Computed values

compound & symmetry & system & method & density of states within about 0.2 eV of the Fermi level [states/eV per atom] \\
\hline
ZrVB4 & P6/mmm & on the lattice of TaVB4 & AM05 & 0.284 \\